DFT results

Au3Ti/amorphous ZrO2 gate stack
functional: r2SCAN with HSE06 band edges
remark: a learned potential made the glass; doubtful
p-type Schottky barrier: 3.77 eV

BePt on amorphous SiO2
functional: r2SCAN with HSE06 band edges
remark: a learned potential made the glass; doubtful
p-type Schottky barrier: 4.71 eV

Cd/amorphous HfSiO4 gate stack
functional: r2SCAN with HSE06 band edges
remark: a learned potential made the glass; doubtful
p-type Schottky barrier: 4.74 eV

Ir/amorphous ZrO2 gate stack
functional: r2SCAN with HSE06 band edges
remark: a learned potential made the glass; doubtful
p-type Schottky barrier: 3.11 eV

amorphous ZrO1.22N0.52 on 4H-SiC
functional: r2SCAN with hybrid band edges
remark: a learned potential made the glass
valence-band offset (4H-SiC minus ZrO1.22N0.52): 1.20 eV

Ir3Au/amorphous SiO2 gate stack
functional: r2SCAN with HSE06 band edges
remark: a learned potential made the glass; doubtful
p-type Schottky barrier: 4.38 eV

CoPt/amorphous ZrO2 gate stack
functional: r2SCAN with HSE06 band edges
remark: a learned potential made the glass; doubtful
p-type Schottky barrier: 3.10 eV

amorphous BeHfO3 on GaN
functional: r2SCAN with hybrid band edges
remark: a learned potential made the glass
valence-band offset (GaN minus BeHfO3): 1.18 eV

Au3Pt/amorphous HfO2 gate stack
functional: r2SCAN with HSE06 band edges
remark: a learned potential made the glass; doubtful
p-type Schottky barrier: 2.89 eV

amorphous P0.7Hf0.3O2.35 on GaN
functional: r2SCAN with hybrid band edges
remark: a learned potential made the glass
valence-band offset (GaN minus P0.7Hf0.3O2.35): 1.81 eV

amorphous Si0.6Y0.4O1.1N0.47 on 4H-SiC
functional: r2SCAN with hybrid band edges
remark: a learned potential made the glass
valence-band offset (4H-SiC minus Si0.6Y0.4O1.1N0.47): 0.720 eV

amorphous Si0.6Ge0.4O2 on GaN
functional: r2SCAN with hybrid band edges
remark: a learned potential made the glass
valence-band offset (GaN minus Si0.6Ge0.4O2): 2.89 eV

Ru(10-11)/1L-PbI2
functional: r2SCAN+rVV10 with HSE06 band edges
remark: the sheet didn't stay whole; this method failed a lab check: a barrier's change between two contacts, against spectra
p-type Schottky barrier: 1.64 eV

PtTi/amorphous HfO2 gate stack
functional: r2SCAN with HSE06 band edges
remark: a learned potential made the glass; doubtful
p-type Schottky barrier: 4.09 eV

TaSi3 on amorphous ZrO2
functional: r2SCAN with HSE06 band edges
remark: a learned potential made the glass; doubtful
p-type Schottky barrier: 3.90 eV

Os3Ta/amorphous ZrO2 gate stack
functional: r2SCAN with HSE06 band edges
remark: a learned potential made the glass; doubtful
p-type Schottky barrier: 3.64 eV

Pt/amorphous Al2O3 gate stack
functional: r2SCAN with HSE06 band edges
remark: a learned potential made the glass; doubtful
p-type Schottky barrier: 2.88 eV

Nb on amorphous Al2O3
functional: r2SCAN with HSE06 band edges
remark: a learned potential made the glass; doubtful
p-type Schottky barrier: 4.45 eV

Sr3Pt on amorphous HfSiO4
functional: r2SCAN with HSE06 band edges
remark: a learned potential made the glass; doubtful
p-type Schottky barrier: 5.14 eV

La3Au/amorphous HfO2 gate stack
functional: r2SCAN with HSE06 band edges
remark: a learned potential made the glass; doubtful
p-type Schottky barrier: 4.61 eV

BaMg/amorphous HfSiO4 gate stack
functional: r2SCAN with HSE06 band edges
remark: a learned potential made the glass; doubtful
p-type Schottky barrier: 5.16 eV

BaPt/amorphous HfO2 gate stack
functional: r2SCAN with HSE06 band edges
remark: a learned potential made the glass; doubtful
p-type Schottky barrier: 4.61 eV

Sr3Si/amorphous HfO2 gate stack
functional: r2SCAN with HSE06 band edges
remark: a learned potential made the glass; doubtful
p-type Schottky barrier: 4.65 eV

amorphous Al0.5La0.5O0.91N0.39 on GaN
functional: r2SCAN with hybrid band edges
remark: a learned potential made the glass
valence-band offset (GaN minus Al0.5La0.5O0.91N0.39): -0.426 eV

Fm-3m PbSe(100) contacted by I4_1md NbP(001)
functional: r2SCAN+rVV10 with HSE06 band edges
remark: this method failed a lab check: a barrier's change between two metals on one substrate
p-type Schottky barrier: 0.179 eV

Ir3In on amorphous Al2O3
functional: r2SCAN with HSE06 band edges
remark: a learned potential made the glass; doubtful
p-type Schottky barrier: 3.95 eV

AlMg on amorphous Al2O3
functional: r2SCAN with HSE06 band edges
remark: a learned potential made the glass; doubtful
p-type Schottky barrier: 4.88 eV

amorphous Al0.5Hf0.5O1.07N0.46 on GaN
functional: r2SCAN with hybrid band edges
remark: a learned potential made the glass
valence-band offset (GaN minus Al0.5Hf0.5O1.07N0.46): 0.150 eV

amorphous Y0.6Ge0.4O1.24N0.31 on 4H-SiC
functional: r2SCAN with hybrid band edges
remark: a learned potential made the glass
valence-band offset (4H-SiC minus Y0.6Ge0.4O1.24N0.31): 1.56 eV

Mg3Al/amorphous HfSiO4 gate stack
functional: r2SCAN with HSE06 band edges
remark: a learned potential made the glass; doubtful
p-type Schottky barrier: 5.14 eV

amorphous Si0.6Al0.4N1.2 on 4H-SiC
functional: r2SCAN with hybrid band edges
remark: a learned potential made the glass
valence-band offset (4H-SiC minus Si0.6Al0.4N1.2): 0.339 eV

AlTi/amorphous HfO2 gate stack
functional: r2SCAN with HSE06 band edges
remark: a learned potential made the glass; doubtful
p-type Schottky barrier: 4.27 eV